Computed values

crystal; space group; case; method; computed bandgap energy [eV]
NiFe; C2/m; -1.5% uniaxial strain along [010]; DFT-PBE; 0.00